| compound | symmetry | case | theory | remark | specific surface energy [J m-2] |
|---|---|---|---|---|---|
| tetragonal FeO4Sr2(110) surface | I4/mmm | - | r²SCAN | - | 0.8 |
| Mn2FeAl3 | C2/m | (310) surface | r²SCAN | - | 1.6 |
| tetragonal BV2(332) surface | I4/mcm | - | r²SCAN | - | 3.6 |
| monoclinic Cu5Pt7(131) surface | C2/m | - | r2SCAN+rVV10 | - | 2.1 |
| monoclinic AlC3NSi3(010) surface | Pm | - | r²SCAN | may be polar | 3.0 |
| brownmillerite In2O5Sr2(110) surface | - | - | GGA-PBEsol | - | 1.1 |
| triclinic SbSe3Te(100) surface | P-1 | - | r2SCAN+rVV10 | - | 0.3 |
| pyrite-type GeO2(221) surface | - | - | r²SCAN | - | 1.1 |
| CuNbO3 | R3c | (02-21) surface | r2SCAN+U | - | 0.9 |
| orthorhombic LiMg3Zn(100) surface | Cmcm | - | r²SCAN | - | 0.8 |
| monoclinic Cd7Pt4Sr3(40-1) surface | C2/m | - | r²SCAN | - | 0.8 |
| orthorhombic Cu2LaSb2(151) surface | Cmcm | - | r2SCAN+rVV10 | - | 1.0 |